Computed values

Compound; Symmetry; Case; expt.; Theory; Remark; Theoretical energy band gap [eV]
α-quartz silica; P3121, #152; (0001) slab, 5.5 Å slab; bulk SiO2 (quartz, P3121): band gap = 9.0 eV (approximate); DFT (PBE); -; 3.95
PbZnSSe; P3m1, #156; (11-20) slab, 5.9 Å slab; -; hybrid DFT (HSE06); doubtful: the cells may differ in a second way, such as a distortion that only some of them made, so their differences needn't come from the stated change; 2.37
InBAsP; Pmn21; (100) surface, 5.5 Å film; -; HSE06@PBE; -; 0.88
potassium aluminum molybdate; P-3m1, #164; (10-10) slab, 4.9 Å slab; -; DFT (PBE); -; 0.47
TiSiO4; P21; (001) surface, 4.8 Å film; -; DFT (PBEsol); -; 1.02
Y4AsPSe3; P-6m2, #187; -; -; DFT (PBEsol); -; 0.00
silicon; -; -; band gap = 1.11 eV (diamond, 298 K); revPBE; -; 0.69
Al2NP; R-3m; (10-10) surface, 4.6 Å film; -; DFT (r2SCAN); -; 0.00